* ZrSnPt2Se8 in P1, No. 1, (001) in-plane biaxial strain of +1%: hybrid DFT (HSE06) theoretical energy band gap 1.1 eV
* CaGeAs2O8 in C2/m, No. 12: AM05 electron effective mass m* 0.44 m₀